Simulation summary

Task: estimate the r²SCAN+rVV10 result for the reaction O-[C4H12NSi]* + Hf(OiPr)4 → O-Hf(OiPr)3* + [C4H12NSi]OiPr (Hf(OiPr)4 = tetraisopropoxohafnium) at a full inhibitor layer of bis(dimethylamino)dimethylsilane (bound by SiMe2(NMe2)2 + H* → SiC4H12N* + C2H7N; 2.1 per nm²), less one molecule per cell, on OH-terminated amorphous SiO₂ (4.1 OH nm⁻²) (surface cell area 1.45 nm²) (remark: an unconfirmed saddle; one patch of a glass that a learned potential made; the reference layer relaxed to a lower form; the slab has a lower form).
Answer: Bader charge of the reacting Si atom at the transition state 3.07 e and Bader charge of the reacting Hf atom at the transition state 2.65 e